Calculated properties

Within PBEsol, RhTi4 (R-3m, #166) is found to have a calculated band gap Eg of 0.00 eV.

Within M06-2X, Al6As5Sb (P3m1, #156) is found to have a calculated band gap Eg of 3.38 eV.

Within HSE06, Ga2Na5 (R-3m, #166) (fixed Na5Sn2 cell) is found to have a calculated band gap Eg of 0.00 eV.

BFCl2 (Cmcm) (at 6 GPa) was studied in optB88-vdW, where its calculated band gap Eg equals 4.26 eV.

Within vdW-DF-C09, Ru3NbTaW (P4mm, #99) is found to have a calculated band gap Eg of 0.00 eV.

Sc3K3Se2STe3 (Cm, #8) ([100] axis strained uniaxially by +0.8%) was studied in HISS, where its calculated band gap Eg equals 1.98 eV.

AlInYLa (Imm2, #44) was studied in HSE06, where its calculated band gap Eg equals 0.00 eV.

Within rMS-RPBEl, Ta2WMo (Fm-3m) is found to have a calculated band gap Eg of 0.00 eV.

Within r²SCANh, SnHgNa2SSe3 (Cm, #8) is found to have a calculated band gap Eg of 1.59 eV.

Within HSE06, Hg4PbS3Se2 (C2/m, #12) (fixed PbCd4S3Se2 cell) is found to have a calculated band gap Eg of 0.00 eV.

Within r²SCAN, Nb2LuLaO8 (Cm, #8) (-1% (001) biaxial strain) is found to have a calculated band gap Eg of 3.39 eV.

Within PBEsol, CdSnN2 (cadmium tin nitride) (R-3m, #166) is found to have a calculated band gap Eg of 0.00 eV.

Within LDA, 2H-MoTe2 (P63/mmc) (-0.5% uniaxial strain along [11-20]) is found to have a calculated band gap Eg of 0.75 eV. Experimentally, unstrained MoTe2 (2H, P63/mmc) has a band gap of 1.0 eV (bulk, indirect).

RhPt (R-3m) was studied in HISS, where its calculated band gap Eg equals 0.00 eV.

Pt3Se4Te2 (P3m1, #156) ([11-20] axis strained uniaxially by -0.8%) was studied in HSEsol, where its calculated band gap Eg equals 0.00 eV.

Within PBEsol, GaInCuAuTeSe3 (P1, #1) is found to have a calculated band gap Eg of 0.00 eV.

Within HSE06, RuCu8 (I4/mmm) is found to have a calculated band gap Eg of 0.00 eV.

Within r²SCAN50, ZnTiF6 (zinc fluorotitanate) (Fm-3m, #225) (+3% equibiaxial strain in (001), other strain components zero) is found to have a calculated band gap Eg of 10.88 eV.

Within HSE06, TaWSi2 (P-6m2, #187) is found to have a calculated band gap Eg of 0.00 eV.

PtSn2S4Se2 (C2/m, #12) was studied in vdW-DF-cx, where its calculated band gap Eg equals 0.52 eV.

Within optB86b-vdW, BiSrAs (Cmcm, #63) is found to have a calculated band gap Eg of 0.00 eV.

Within SCAN0, Sr2AlTaO6 (strontium aluminum tantalate) (I4/m, #87) is found to have a calculated band gap Eg of 6.32 eV.

BiSnCu4 (F-43m, #216) was studied in WC, where its calculated band gap Eg equals 0.00 eV.

Within HSE06, Hg3SeTe2 (P63mc) is found to have a calculated band gap Eg of 0.00 eV.